Simulation summary

the aqueous cleavage of the Si-O bond of Si(OSi(OH)3)(OH)2-OSi(OH)3 (a cluster model of SiO2) by water (helped by H3PO4) (1 M etchant, 3 more waters treated explicitly, associative channel) was studied in ωB97M-V/SMD//B3LYP-D4 (remark: this method missed its lab check; the change with temperature is unreliable), where its ΔG‡(80 °C, largest rise from reactants or any earlier minimum) equals 93.5 kJ mol⁻¹, its log10(k_Eyring/s⁻¹) per bond at 80 °C with 1 mol/L etchant equals -1.0, its ΔG‡(160 °C, largest rise from reactants or any earlier minimum) equals 114.9 kJ mol⁻¹ and its log10(k_Eyring/s⁻¹) per bond at 160 °C with 1 mol/L etchant equals -0.9.
Within ωB97M-V/SMD//B3LYP-D4, the aqueous cleavage of the Sn-O bond of Sn(CH3)(OH)2-OSn(OH)2CH3 (a cluster model of a tin-oxo resist) by water (helped by NH3) (3 extra explicit H2O, [etchant] = 1 M, hydrolysis pathway) (remark: this method missed its lab check; the change with temperature is unreliable; the metal has fewer neighbors than in many solids, so may react far more easily than its film; the metal may hold too few waters; ωB97M-V's barriers on metals are below measured ones; forms with a further bridge, which can be much lower, were left out) is found to have a ΔG‡(80 °C, largest rise from reactants or any earlier minimum) of 33.7 kJ mol⁻¹ and a log10(k_Eyring/s⁻¹) per bond at 80 °C with 1 mol/L etchant of 7.9.
Within ωB97M-V/SMD//B3LYP-D4, the wet chemical oxidation of the Si-Si bond of Si(SiH3)(OH)2-SiH3 (Si cluster model) with aqueous H2O2 (microsolvated with 1 extra H2O, 1 mol·L⁻¹ etchant, oxidation in several steps) (remark: this method missed its lab check; the change with temperature is unreliable) is found to have a ΔG‡(80 °C, largest rise from reactants or any earlier minimum) of 116.7 kJ mol⁻¹ and a log10(k_Eyring/s⁻¹) per bond at 80 °C with 1 mol/L etchant of -4.4.
Within ωB97M-V/SMD//B3LYP-D4, the aqueous oxidation of the Si(OH)F-Si back bond at an edge site of an H-capped Si10 cluster modelling silicon (100), by H2O2 with F⁻ (1 mol dm⁻³ preassociated etchant, 3 further water molecules treated explicitly, oxidation in more than one elementary step) (remark: this method missed its lab check; the change with temperature is unreliable) is found to have a ΔG‡(80 °C, largest rise from reactants or any earlier minimum) of 50.5 kJ mol⁻¹ and a log10 of the Eyring rate constant per bond (s⁻¹) at 80 °C and 1 M preassociated etchant of 5.4.
the W–N bond-breaking step in wet etching of surface-oxidized tungsten nitride by aqueous HF with H3O⁺ (WO2(OH)-NHWO2OH cluster) (3 more waters included explicitly, 1 mol dm⁻³ etchant with its components already associated, metal first takes up the new ligand) was studied in ωB97M-V/SMD//B3LYP-D4 (remark: this method missed its lab check; the change with temperature is unreliable; the metal has fewer neighbors than in many solids, so may react far more easily than its film; the metal may hold too few waters; ωB97M-V's barriers on metals are below measured ones; forms with a further bridge, which can be much lower, were left out), where its ΔG‡(80 °C, largest rise from reactants or any earlier minimum) equals 32.1 kJ mol⁻¹ and its log10 of the Eyring rate constant per bond (s⁻¹) at 80 °C and 1 M preassociated etchant equals 8.1.
the Ge-Ge bond of the germanium cluster model Ge(GeH3)3-GeH3 undergoing oxidation by H2O2 plus HF in aqueous solution (extra explicit H2O: 3, etchant: 1 M and preassociated, oxidation: single-step) was studied in ωB97M-V/SMD//B3LYP-D4 (remark: this method missed its lab check; the change with temperature is unreliable; B3LYP-D4 and ωB97M-V disagree, so the saddle may be misplaced; probably too high, as this functional overestimates saddles with a long O-O bond; ωB97M-V's barriers for Ge and SiGe are far above those from measured etch rates), where its ΔG‡(80 °C, largest rise from reactants or any earlier minimum) equals 175.4 kJ mol⁻¹ and its log10 of the Eyring rate constant per bond (s⁻¹) at 80 °C and 1 M preassociated etchant equals -13.1.
Within ωB97M-V/SMD//B3LYP-D4, Si-Si bond cleavage in Si(SiH3)(OH)2-SiH3 (a cluster model of silicon) by HF in aqueous solution (no extra explicit H2O, [etchant] = 1 M, direct route, no adduct) (remark: this method missed its lab check; the change with temperature is unreliable) is found to have a ΔG‡(80 °C, largest rise from reactants or any earlier minimum) of 158.8 kJ mol⁻¹ and a log10(k_Eyring/s⁻¹) per bond at 80 °C with 1 mol/L etchant of -10.6.
Within ωB97M-V/SMD//B3LYP-D4, water attack facilitated by H3PO4(aq) on the SiN_x model cluster Si(NHSiH3)2(NH2)-NHSiH3 with rupture of the Si–N bond (1 M etchant, 3 more waters treated explicitly, associative channel) (remark: this method missed its lab check; the change with temperature is unreliable; another of the molecules may react from a side branch more easily; ωB97M-V's Si-N barriers are far below those from measured etch rates) is found to have a ΔG‡(80 °C, largest rise from reactants or any earlier minimum) of 44.5 kJ mol⁻¹, a log10(k_Eyring/s⁻¹) per bond at 80 °C with 1 mol/L etchant of 6.3 and a ΔG‡(160 °C, largest rise from reactants or any earlier minimum) of 61.9 kJ mol⁻¹.